Computed values

formula & space group & system & theory & lowest optical phonon at the zone centre (negative if imaginary) [cm⁻¹] \\
\hline
GaAl$_4$AsSb$_4$ & #160 & +3% equibiaxial strain in (0001) & PET-MAD-S 1.6 (machine-learned potential) & 36.90 \\